diffusion of Mg within the plane of the Σ3 (112)/[1-10] symmetric tilt GB of FCC Al / DFT-PBEsol (remark: the same calculation in r2SCAN missed its lab check; may depend on the cell's width) / activation energy in the easiest direction minus the bulk's: -0.36 eV / activation energy in the easiest direction minus the bulk's, plus the segregation energy: -0.56 eV
Mg diffusion along the coincidence interface of Cu(111) with Ti(0001), matched at 4:3 surface cells, rotated by 30°, Ti strained by -0.6% and -0.6% / DFT-r2SCAN (remark: this method missed its lab check; an idealized interface; may depend on the cell's width) / activation energy in the easiest direction minus the bulk's: -0.18 eV / activation energy in the easiest direction minus the bulk's, plus the segregation energy: -0.18 eV
in-plane diffusion of Ru in the Σ = 7 (321)[-111] symmetric tilt grain boundary of Rh (fcc) / DFT-PBEsol (remark: the same calculation in r2SCAN missed its lab check; may depend on the cell's width; not relaxed in its magnetic state) / activation energy in the easiest direction minus the bulk's: -2.25 eV / activation energy in the easiest direction minus the bulk's, plus the segregation energy: -2.28 eV